Computed values

AlN, O atom occupying a N lattice site next to a S atom occupying a N lattice site, charge +1, spin 1/2, about C1 symmetry, nucleus: S with 4 Al at 2.21 to 2.28 Å, part of the defect, 2.28 Å from the atom with the most spin
functional: r²SCAN on HSE06 geometries
remark: this charge is never the stable one
quadrupole coupling eQVzz/h of ³³S: -1.28 MHz
net spin on the atom (in its Voronoi cell): -0.001 electrons

alpha-quartz SiO2, C atom occupying a Si lattice site next to a S atom occupying an O lattice site, charge +1, spin 1/2, about C1 symmetry, nucleus: S with 1 Si at 2.09 Å, part of the defect and with the most spin
functional: PBEsol on HSE06 geometries
quadrupole coupling eQVzz/h of ³³S: -40.9 MHz
net spin on the atom (in its Voronoi cell): 0.830 electrons

monoclinic HfO2 in P21/c, S on O's site next to Ti on Hf's site, charge -2, spin 1, on the O site with 3 Hf at a mean 2.08 Å, about C1 symmetry, nucleus: S with 1 Ti at 2.33 Å and 3 Hf at 2.36 to 3.07 Å, part of the defect, 2.33 Å from the atom with the most spin
functional: r²SCAN on HSE06 geometries
quadrupole coupling eQVzz/h of ³³S: -7.40 MHz
net spin on the atom (in its Voronoi cell): 0.028 electrons